Q: What does DD-PBE0 on HSE06 geometries give for a complex of a Ga vacancy and substitutional Mg on the Ga site in GaN (charge -1, spin 3/2, about C1 symmetry, nucleus: N with 3 Ga at 1.93 to 1.94 Å, 3.6 Å from the atom with the most spin)?
A: The isotropic part of the nitrogen-14 hyperfine tensor is 10.9 MHz, the ¹⁴N anisotropic hyperfine constant b (A∥ = a + 2b) is 12.1 MHz, the quadrupolar coupling constant C_Q for nitrogen-14 is 3.79 MHz and the net spin within the atom's Voronoi cell is 0.793 electrons.

Task: estimate the DFT-HSE06 result for a complex of a N vacancy and substitutional Al on the Si site in β-Si3N4 (space group #176) (charge -1, spin 1/2, on the N site with 3 Si at a mean 1.73 Å, about Cs symmetry, nucleus: N with 2 Si at 1.70 Å and 1 Al at 1.89 Å, 2.98 Å from the atom with the most spin).
Answer: isotropic part of the nitrogen-14 hyperfine tensor 10.8 MHz, ¹⁴N anisotropic hyperfine constant b (A∥ = a + 2b) 1.25 MHz, quadrupolar coupling constant C_Q for nitrogen-14 -2.01 MHz, nuclear quadrupole coupling asymmetry η 0.38, net spin within the atom's Voronoi cell 0.028 electrons and PAW-sphere s spin population of the atom 0.004 electrons

Q: What does r²SCAN on HSE06 geometries give for a complex of a N vacancy and substitutional C on the N site in AlN (charge +3, spin 1/2, about Cs symmetry, nucleus: N with 4 Al at 1.81 to 1.92 Å, 3.05 Å from the atom with the most spin, mean of 2 alike) (remark: in a test radical the isotropic part was over 25% off the all-electron value)?
A: The isotropic part of the nitrogen-14 hyperfine tensor is 1.03 MHz and the ¹⁴N anisotropic hyperfine constant b (A∥ = a + 2b) is 0.92 MHz.

Q: What does PBEsol on HSE06 geometries give for a B vacancy in h-BN (at the measured lattice, charge -1, spin 1, about D3h symmetry, nucleus: N with 2 B at 1.40 Å, with the most spin, mean of 3 alike)?
A: The isotropic part of the nitrogen-14 hyperfine tensor is 47.4 MHz, the ¹⁴N anisotropic hyperfine constant b (A∥ = a + 2b) is 13.7 MHz, the quadrupolar coupling constant C_Q for nitrogen-14 is 1.77 MHz and the net spin within the atom's Voronoi cell is 0.565 electrons.

Task: estimate the DD-PBE0 on HSE06 geometries result for substitutional Cu on the Si site in sinoite (Si2N2O) (charge 0, spin 3/2, about C1 symmetry, nucleus: N with 2 Si at 1.75 to 1.77 Å and 1 Cu at 1.89 Å, 1.89 Å from the atom with the most spin).
Answer: isotropic part of the nitrogen-14 hyperfine tensor 23.8 MHz, ¹⁴N anisotropic hyperfine constant b (A∥ = a + 2b) 11.2 MHz, quadrupolar coupling constant C_Q for nitrogen-14 4.13 MHz and net spin within the atom's Voronoi cell 0.928 electrons